{"formula": "WCo5", "sg": "P-62m", "case": "(10-10) surface, 3.8 Å film", "xc": "DFT (PBEsol)", "mean nearest-neighbour distance [Å]": 2.401, "slab thickness between the outermost nuclei [Å]": 2.411, "shortest interatomic distance [Å]": 2.371}